Simulation summary

Calculations on the elementary step BH3* → BH2* + H* on the Rh(111) surface precovered by 2.5 Me-amd nm⁻² (1.57 nm² cell, Me-amd: N,N'-dimethylacetamidinate) with optB88-vdW//rev-vdW-DF2 (remark: not checked against measurements) yield a reaction energy for separately adsorbed reactants and products of -0.13 eV.
Calculations on the etch step *TaO + *F → TaOF(g) (the Ta is an adatom, and takes F from the terrace) on Ta(110) with 7.3 F per nm² on its terrace (1.23 nm² cell) with r2SCAN+rVV10 (remark: not checked against measurements) yield a ΔE to the separated products of 5.55 eV, a reaction energy with the products still adsorbed of 0.16 eV, an E_des(product) of 5.39 eV, an E(adsorbed product, lowest form found) − E(reactant state) of -0.06 eV and a ΔE_des of the volatile product from its most stable adsorbed configuration located of 5.61 eV.
Calculations on the etch step Cl(g) → Cl (on its neighbour Si), with none of the surface's bonds parted (the first reaction of Cl• near the Ge-Si back bond of (*Si)2(*SiCl)GeCl) on Si0.5Ge0.5(100)-2×1 capped with one Cl per dimer atom (near the site: one Si atom starts bonded to Si at 2.35, Ge at 2.38, Ge at 2.40, Ge at 2.40 Å, 1.22 nm² cell) with HSE06-D3(BJ)//r2SCAN+rVV10 (remark: not checked against measurements; its electronic state is in doubt; one random arrangement of the alloy; without the halogen atom's spin-orbit coupling) yield a reaction energy from the separated reactants to the product of -1.59 eV.
With r2SCAN+rVV10, we obtain for the reaction B(C2H5)3(g) + H* → B(C2H5)2* + C2H6(g) (exchange with a surface group; the molecule's C atom bonds to the surface group's H atom, and the rest of the molecule stays on the surface) at a surface N adatom on H-covered AlN(0001)-2×2 with N adatoms (1.00 nm² supercell) (remark: not checked against measurements) an overall reaction energy ΔE (isolated reactants → isolated products) of -1.28 eV, a reaction energy ΔE_r before product desorption, referenced to the separated reactants of -1.62 eV and a ΔE_des (gaseous product) of 0.34 eV.
With optB88-vdW//rev-vdW-DF2, we obtain for the surface reaction CH3CHI_ads → CH2CHI_ads + H_ads on single-crystal Pt(111) (remark: not checked against measurements) a reaction energy for separately adsorbed reactants and products of 0.10 eV.
With r2SCAN+rVV10//rev-vdW-DF2, we obtain for CH3C(O)CHC(CH2)O* dissociation to CH2C(O)CHC(CH2)O* + H* on the RuAl(110) surface exposing both Al and Ru (remark: not checked against measurements; the slab's lower magnetic state isn't used) a reaction energy for separately adsorbed reactants and products of -0.25 eV.
Calculations on the reaction Si-O + NH3 → Si-NH2 + H-O of one molecule with one Si-O bond in CaMgSi2O6 (amorphous) (at one 1.62 Å bond picked for a low transition state, with the attacked Si bonded to 4 O, and the leaving O to 1 Si, 2 Mg and 1 Ca at angles of 77°, 96° and 147° to the bond) with r2SCAN+rVV10 (remark: this method missed its lab check on reaction energies; a learned potential made the glass; other bonds change too; the search is unsure in glasses with a metal; the attacked bond doesn't fully break) yield an energy of the product minus that of the free molecule plus the empty glass of 0.72 eV.
With optB88-vdW//rev-vdW-DF2, we obtain for Mo(NH3)(CO)4* dissociation to Mo(CO)4* + NH3* on β-Mo2N(001) (Mo/N termination) (remark: this method puts whole depositions too far uphill; a bond is so stretched that an adsorbate may be little more than its pieces; a ligand is bound by another atom than usual; the program warned about an electronic state) a reaction energy for separately adsorbed reactants and products of 0.13 eV.
Calculations on the splitting of surface-bound SiCl3OH into adsorbed SiCl2OH and one chlorine adatom on the silicon-terminated (110) face of Mo3Si precovered with 11.8 oxygen atoms per square nanometer (surface cell area 1.35 nm²) with rev-vdW-DF2 (remark: not checked against measurements; the surface itself rearranges; it may split as it lands; the layer rearranges into a lower form than its reference; the layer has a lower arrangement that the search missed) yield a reaction energy for separately adsorbed reactants and products of 0.11 eV.
With optB88-vdW//rev-vdW-DF2, we obtain for decomposition of SiHCl3* to SiHCl2* + Cl* on Ru/Si-terminated RuSi(110) in the CsCl structure type, preloaded with 7.2 Cl/nm² (surface cell area 0.97 nm²) (remark: not checked against measurements; the layer rearranges into a higher form than its reference, and a lower one may exist; an adsorbed state may be short-lived) a reaction energy for separately adsorbed reactants and products of 0.44 eV.
Calculations on the reaction I* + H* → HI(g) (recombinative desorption) at the two atoms of one dimer (Ge-I and Ge-H) on 2×1-reconstructed Ge(001), otherwise H-terminated (2.56 nm² surface cell) with rev-vdW-DF2//r2SCAN+rVV10 (remark: not checked against measurements) yield a reaction energy including product desorption of 2.02 eV.
With rev-vdW-DF2, we obtain for CH3CH2OH* → CH3CHOH* + H* on Ru(0001) with 0.6 p-cymene molecules per nm² preadsorbed (1.59 nm² cell, cymene: p-cymene) (remark: not checked against measurements) a reaction energy for separately adsorbed reactants and products of -0.14 eV.
Calculations on dissociation of adsorbed O2 into 2 adsorbed O atoms on Ir(211) at an O precoverage of 9.1 nm⁻² (surface cell area 1.09 nm²) with r2SCAN+rVV10//rev-vdW-DF2 (remark: not checked against measurements; the layer rearranges into a higher form than its reference, and a lower one may exist; the layer has a lower arrangement that the search missed; the search may have missed a lower arrangement of the layer) yield a reaction energy for separately adsorbed reactants and products of -1.35 eV.
With HSE06-D3(BJ)//r2SCAN+rVV10, we obtain for the reaction C (second layer) + Si (top layer) → C (top layer) + Si (second layer) (direct exchange between the top two layers; the two bonded atoms swap places directly, with no adatom or vacancy to help) on clean Si(001)-(2×1) under +3.0% biaxial strain (2.51 nm² surface cell) (remark: not checked against measurements; a bare dimer is flat rather than buckled in some state; its electronic state is in doubt; on this stretched face a flat dimer may be lower; the reference surface relaxed to a lower form; the surface rearranged as it relaxed) a net energy change on reaction, ΔE of -0.63 eV.
With rev-vdW-DF2, we obtain for the reaction Al(N(CH3)2)(Me-amd)* → Al(N(CH3)2)* + Me-amd* on Al/Cu-terminated θ-CuAl2(101) (Me-amd: N,N'-dimethylacetamidinate) (remark: this method puts whole depositions too far uphill) a reaction energy for separately adsorbed reactants and products of 0.36 eV.
Calculations on the reaction Si3H8* → SiH3SiH2* + SiH3* on Ni/Si-terminated NiSi(111) precovered with 8.6 CO per nm² (surface cell area 1.16 nm²) with optB88-vdW//rev-vdW-DF2 (remark: not checked against measurements; the surface itself rearranges; the layer rearranges into a higher form than its reference, and a lower one may exist) yield a reaction energy for separately adsorbed reactants and products of 0.15 eV.
With RPBE//r2SCAN+rVV10, we obtain for the ligand transfer F* + Al(CH3)3 → CH3* + AlF(CH3)2, which hands CH3 to a top Mg atom (originally bonded to 5 F; already with 1 CH3 in place of as many F) on (110)-oriented MgF2 surface (1.58 nm² surface cell) (remark: not checked against measurements; a state may be metastable) an E_rxn for the most stable form of the surface found, isolated reactants to isolated products of 1.70 eV.
Calculations on Al(N(CH3)2)3Cl* → Al(N(CH3)2)3* + Cl* on the Al-terminated D0₂₃ ZrAl3(110) surface with rev-vdW-DF2 (remark: this method puts whole depositions too far uphill) yield a reaction energy for separately adsorbed reactants and products of -0.40 eV.
Calculations on the reaction AlH(Cp)* → AlH* + (Cp)* on Al-terminated NiAl(100) with r2SCAN+rVV10//rev-vdW-DF2 (remark: this method puts whole depositions too far uphill; an adsorbate's ring lies on the surface, and has nearly left its metal) yield a reaction energy for separately adsorbed reactants and products of -0.66 eV.
With ωB97M-V//r2SCAN+rVV10, we obtain for the reaction SiH3* → SiH2* + H* (further dissociation; following SiH3(NiPr2) → SiH3* + NiPr2*; the grafted Si is bonded to one O of the surface) on adsorbate-free anatase TiO2(101) (1.16 nm² surface cell) (remark: not checked against measurements) a net energy change on reaction, ΔE of 0.85 eV and a ΔE_r to the product at the lowest-energy site found of -0.05 eV.
Calculations on the reaction O-H* + Ta(NMe2)5 → O-Ta(NMe2)4* + HNMe2 (first ligand exchange) on Cl-treated α-Al2O3(0001) with 5.1 terminal Cl and 5.1 μ-OH per nm² (1.37 nm² surface cell) with rev-vdW-DF2//r2SCAN+rVV10 (remark: not checked against measurements; other bonds change too) yield a reaction energy ΔE, separated reactants → separated products of -0.20 eV, an energy of the adsorbed products relative to the separated reactants, before desorption of -0.71 eV and an energy required to desorb the gaseous product of 0.52 eV.
Calculations on the reaction AsH2* + H* → AsH* + H2(g) (elimination from an adsorbed fragment; the group's H leaves with the other site's H) at two bonded surface atoms (Ga-AsH2 and Sb-H) on otherwise clean GaSb(110) (1.58 nm² cell) with rev-vdW-DF2//r2SCAN+rVV10 (remark: not checked against measurements; the path's product lies well above the lowest) yield a reaction energy including product desorption of 0.22 eV, a ΔE_r to the adsorbed product state, prior to desorption of 0.18 eV and an energy required to desorb the gaseous product of 0.04 eV.
With RPBE//rev-vdW-DF2, we obtain for the reaction SiHCl3* → SiHCl2* + Cl* on Si-terminated PtSi(011) (axes b < a < c) precovered with 5.1 F per nm² (1.58 nm² cell) (remark: not checked against measurements; the surface itself rearranges; the layer rearranges into a higher form than its reference, and a lower one may exist) a reaction energy for separately adsorbed reactants and products of 0.84 eV.
Calculations on the etch step *OH + *OH → *O + H2O(g) (H2O forming from OH and a neighbouring OH; once the site has reacted with 2 HBr) on wurtzite-phase ZnO (10-10) surface without adsorbates (1.34 nm² surface cell) with RPBE//r2SCAN+rVV10 (remark: not checked against measurements; the initial surface may have a lower form) yield an energy change on reaction to the separated products of 1.66 eV and an energy change to the adsorbed products prior to desorption of 1.03 eV.
With PBE0-D3(BJ) on r2SCAN+rVV10 geometries, we obtain for the reaction Si-C + CH3OH → Si-OCH3 + H-C of one molecule with one Si-C bond in organosilicate glass (SiCOH) with CH2 as a quarter of its bridges (modelled as Si32C16O48H32) (at one 1.88 Å bond picked as typical, with the attacked Si bonded to 2 O and 2 C, and the leaving C to 2 H and 2 Si at angles of 107°, 108° and 118° to the bond) (remark: the same calculation in r2SCAN+rVV10 missed its lab check on reaction energies; the glass is a bond-switching model) an energy of the product minus that of the free molecule plus the empty glass of -0.52 eV.
With r2SCAN+rVV10, we obtain for the reaction C2H5* → H* + C2H4(g) (β-hydride elimination; the group's β H atom goes to a surface As atom that is bonded to its site) at two atoms of one trimer (As-C2H5 and bare As) on otherwise clean InAs(111)B-2×2 (1.92 nm² surface cell) (remark: not checked against measurements; other bonds change too; the surface rearranged as it relaxed) a reaction energy including product desorption of 1.16 eV, a ΔE_r to the adsorbed product state, prior to desorption of 0.94 eV and an energy required to desorb the gaseous product of 0.23 eV.
With PBE0-D3(BJ) on r2SCAN+rVV10 geometries, we obtain for the reaction Mg-O + HF → Mg-F + H-O of one molecule with one Mg-O bond in amorphous MgAl2O4 (lowest found in a search over such bonds) (remark: the same calculation in r2SCAN+rVV10 missed its lab check on reaction energies; a learned potential made the glass; the search is unsure in glasses with a metal; the attacked bond doesn't fully break; includes a lasting rearrangement of the glass) an energy of the product minus that of the free molecule plus the empty glass of -1.73 eV.
Calculations on the surface reaction CH2CHCH2O_ads → CH2CHCH2_ads + O_ads on single-crystal Ni(111) with rev-vdW-DF2 (remark: not checked against measurements) yield a reaction energy for separately adsorbed reactants and products of -0.69 eV.
With rev-vdW-DF2 on r2SCAN+rVV10 geometries, we obtain for the reaction Ge-Se + HF → Ge-F + H-Se of one molecule with one Ge-Se bond in GeSe2 (amorphous) (at a typical Ge–Se–Ge linkage of 103°, breaking bond 2.41 Å, target Ge bonded to 4 Se, leaving Se to 2 Ge) (remark: the same calculation in r2SCAN+rVV10 missed its lab check on reaction energies; a learned potential made the glass; includes a lasting rearrangement of the glass) an energy of the product minus that of the free molecule plus the empty glass of 0.39 eV.
With rev-vdW-DF2, we obtain for CoH(PF3)2(a) → CoH(PF3)(a) + PF3(a), CoSi2(110), Co/Si termination (remark: this method puts whole depositions too far uphill) a reaction energy for separately adsorbed reactants and products of -0.86 eV.
Calculations on the step MoO(OH)Br2* → MoOBr2* + OH* on the tetragonal polymorph of MoSi2, (110) facet, Mo/Si-terminated with r2SCAN+rVV10//rev-vdW-DF2 (remark: this method puts whole depositions too far uphill) yield a reaction energy for separately adsorbed reactants and products of -0.02 eV.
Calculations on the reaction O-H* + O-Ni(iPr-amd)* → (O)2Ni* + HiPr-amd (later ligand exchange; following O-H* + Ni(iPr-amd)2 → O-Ni(iPr-amd)* + HiPr-amd; the grafted Ni is bonded to one O of the surface; iPr-amd = N,N'-diisopropylacetamidinato) on amorphous SiO2 with 4.1 OH per nm² (1.45 nm² cell) with rev-vdW-DF2//r2SCAN+rVV10 (remark: not checked against measurements; may be largely strain; one patch of a glass that a learned potential made) yield a reaction energy including product desorption of 2.09 eV, a ΔE_r to the adsorbed product state, prior to desorption of -0.16 eV and an energy required to desorb the gaseous product of 2.25 eV.